DFT results

[HISS] a Ge dangling bond (backed by three Ge) near the interface of SiO2 on Ge(001), 1.1 Å into the Ge from interface 2, total charge 0, reaction: Ge• + HF → Ge-F + H (remark: one path at one site in one model; a route with other bond changes is lower; not checked against measurements): energy of the transition state relative to the neutral dangling bond alone and HF in the gas = 2.12 eV
[RPBE] unsaturated bond on a Ga atom bonded to three N atoms, close to the interface of SiO₂ on GaN(11̄00), 0.7 Å into the GaN from interface 2, total charge 0, reaction: Ga• + HF → Ga-F + H (remark: one path at one site in one model; an end point may not be fully relaxed; more than one step, with one saddle converged; not checked against measurements): energy of the transition state relative to the neutral dangling bond alone and HF in the gas = 1.98 eV